crystal  space group  case  functional  volume [Å³ per atom]
In4N2PSb  P3m1  under biaxial strain of -3% in the (0001) plane  HSE06  21.1
Mg2SiSe4  Fd-3m  -  r2SCAN  22.2